| crystal | space group | theory | remark | Sr2OI2–Sr2OBr2 mixing energy (Ibam endmembers as reference) [meV/atom] |
|---|---|---|---|---|
| Sr2OIBr | Ima2 | r2SCAN+D3(BJ) | doubtful: it includes the strain energy of another functional's geometry | 9.777 |
| Sr4O2IBr3 | Cm | LDA | doubtful: it includes the strain energy of another functional's geometry | 7.845 |